Calculated properties

1. rhombohedral BiSbSeTe₂ in No. 160: PBE+D3(BJ) lowest zone-centre optic mode frequency (negative when imaginary) 45.14 cm-1
2. trigonal Ag₂PdSn in No. 156, (112̄0) slab, 9.2 Å thick film: DFT-PBEsol work function 4.4 eV